Task: estimate the r2SCAN meta-GGA result for CaFeZnAs2 (P4/nmm).
Answer: density 5.29 g/cm³, energy above competing phases 81 meV/atom, cohesive energy 3.41 eV/atom and states at Fermi level 0.04 per eV per atom

Task: estimate the DFT (PBEsol) result for Zr₃Ti₂Fe₂Pd₄Sn₅ (No. 137).
Answer: theoretical band gap 0.00 eV